Calculated properties

gas-phase reaction Sn(dmp)2 → Sn(dmp) + dmp, dmp: 3-dimethylaminopropyl / PBE0-D3(BJ) / Sn-C distance to the leaving ligand in the reactant 2.241 Å / Sn-N distance to the leaving ligand in the reactant 2.637 Å / total Wiberg-Mayer bond order to the leaving ligand 1.09 / Bader charge on the leaving ligand in the reactant -0.43 e / electronic dissociation energy to unrelaxed fragments 314 kJ/mol